Simulation summary

[r²SCAN] orthorhombic PdSn₄ (Ccce), at T = 300 K: median speed of the phonons responsible for heat conduction along the hardest heat-flow direction = 1.3 km s⁻¹, median phonon scattering time for heat-carrying modes in the direction of poorest heat conduction = 25 ps
[r2SCAN+rVV10] rhombohedral Ag₂SnCl₆ (R3̄): average Ag vibrational frequency ωav = 64 cm⁻¹, average Sn vibrational frequency ωav = 153 cm⁻¹, average Cl vibrational frequency ωav = 178 cm⁻¹
[HSE] rutile titania, Ti 2p3/2: VBM-referenced binding energy (BE) = 455.80 eV
[r2SCAN and HSE06] triclinic CaAgF₆ (P1̄): clamped-ion dielectric permittivity ε(∞) = 3.99, vibrational part of the static dielectric constant = 5.16, n = 2.00, birefringence magnitude = 0.878, sub-gap reflectivity R = 0.111, electronic polarizability = 13.2 Å³ per formula unit